We ran HSE on an Al₃Sc₅(1 1 0) slab (No. 123) (6.6 Å film) and found that its computed bandgap is 0.00 eV.
When bulk TaBiO4 (phase not stated) is measured, the band gap is 2.7 eV. When a TaBiO₄(0 1 0) slab (No. 8) (7.9 Å film) is calculated with HSE, the computed bandgap is 4.34 eV.
We ran M06-SX on Ga₂AgAsSe₂ (No. 22) and found that its computed bandgap is 1.01 eV.
We ran HISS on a sheet of BaBi2O4 (R-3m) (1 layer) and found that its computed bandgap is 4.12 eV.
When an alpha-UNa₂O₄(1 0 0) slab (8.5 Å film) is calculated with HISS+SOC (remark: doubtful: the k-points may have missed a band edge, or a crossing of bands), the computed bandgap is 4.27 eV.
We ran HISS on a CdSiN₂(0 1 0) slab (No. 33) (10.0 Å film) and found that its computed bandgap is 3.28 eV.
We ran HSE on PdGaO2 (R-3m) and found that its computed bandgap is 0.00 eV.
We ran GGA-PBEsol on a (001) film of ScIrAl2 (about 14 Å thick (on the ordered crystal's own axes), with Si for the outermost Al) and found that its computed bandgap is 0.00 eV.
We ran HSE on CdZn2SeTe2 (I-4m2) and found that its computed bandgap is 1.69 eV.
We ran HSE on a Rh₂NbCa(1 1 0) slab (No. 123) (11.1 Å film) and found that its computed bandgap is 0.00 eV.
In the lab, ZnS (P63mc) shows a band gap of 3.85 eV (4H). We ran BLYP on 4H-ZnS and found that its computed bandgap is 2.54 eV.
When a Co₆Mn₅Si(0 0 1) slab (No. 71) (17.8 Å film) is calculated with HSE, the computed bandgap is 0.00 eV.
When Mo2GaC (MAX phase, P63/mmc) is measured, the band gap is 0 eV (a metal, no gap). We ran HSE12 on Mo2GaC (R3m) and found that its computed bandgap is 0.00 eV.
When a Nb₂TiC(101̄0) slab (No. 194) (8.0 Å film) is calculated with HISS, the computed bandgap is 0.00 eV.
When a Cu₃Ag₄(0 0 1) slab (No. 12) (7.5 Å film) is calculated with HISS, the computed bandgap is 0.00 eV.
When the (10-10) surface of Nb2FeGa3 (P63/mmc) (13.1 Å film) is calculated with HSE, the computed bandgap is 0.00 eV.
We ran GGA-PBEsol on an ordered Mg₀.₇₅Zn₀.₂₅O(1 0 0) slab (No. 44) (8.7 Å film) and found that its computed bandgap is 2.33 eV.
We ran SCAN on LaPSe (No. 62) and found that its computed bandgap is 0.72 eV.
When RhIrLa₂Mg₄ (No. 38) is calculated with r²SCAN, the computed bandgap is 0.00 eV.
We ran HSE on a Cs₅F₄Cl(1 1 0) slab (No. 12) (8.1 Å film) and found that its computed bandgap is 5.48 eV.
We ran GGA-PBEsol on a Ru₂WTi₃(1 1 0) slab (No. 123) (4.3 Å film) and found that its computed bandgap is 0.00 eV.
Experimentally, bulk K2Ag2GeSe4 (orthorhombic) has a band gap of 2.0 eV. When the (010) surface of K2Ag2GeSe4 (Fddd) (10.2 Å film) is calculated with r²SCAN, the computed bandgap is 1.79 eV.
As measured, bulk HfS2 (P-3m1) has a band gap of 2.0 eV (indirect). We ran r2SCAN+D3(BJ) on a sheet of HfS₂ (No. 166) (3 layers) and found that its computed bandgap is 1.49 eV.
When the (101) surface of CaAg4Zn2 (I4/mmm) (12.5 Å film) is calculated with mTASK, the computed bandgap is 0.00 eV.